crystal	space group	case	method	remark	result
RhCoAl2	P4/mmm	-	TPSS	-	electronic density of states near the Fermi level (within about 0.4 eV) 0.313 states/eV per atom; spin polarization near the Fermi level 27.54 %; largest atomic spin magnetic moment 0.381 μB
TaW₃S₆Te₂	P3m1, no. 156	substitutional I on the Te site (9-fold site), 1 out of 6	DFT (PBEsol)	doubtful	electronic density of states near the Fermi level (within about 0.4 eV) 0.177 states/eV per atom
Hf3TiCN3	R3m	-	LAK	-	electronic density of states near the Fermi level (within about 0.4 eV) 0.290 states/eV per atom
Zr₂W₂C₃	R3m, no. 160	substitutional Cl on the C site (site 2 of 3), 1 out of 12	r2SCAN+D3(BJ)-ATM+SOC	-	electronic density of states near the Fermi level (within about 0.4 eV) 0.354 states/eV per atom